Calculated properties

1. stepped Pt(100) surface with a single Mg adatom at a close-packed step: r2SCAN+rVV10 (remark: this method missed its lab check on metal adatoms; the program warned about an electronic state) E_ads(step foot) relative to the gas-phase atom (negative = exothermic) -4.401 eV
2. a single Pd adatom at a B step (with a triangular microfacet) of Hf(0001): PBEsol (remark: the same calculation in r2SCAN+rVV10 missed its lab check on metal adatoms) E_ads(step foot) relative to the gas-phase atom (negative = exothermic) -5.860 eV